According to r²SCAN on HSE06 geometries, Al on Ga's site next to Ca on Ga's site in wurtzite GaN (P63mc) (charge +1, spin 1, about C1 symmetry, nucleus: Ca with 4 N at 2.19 to 2.27 Å, part of the defect, 2.27 Å from the atom with the most spin) (remark: the isotropic part lacks core polarization) has a ⁴³Ca Fermi-contact hyperfine constant of -2.68 MHz and an anisotropic ⁴³Ca hyperfine constant b (A∥ = a + 2b) of 2.52 MHz.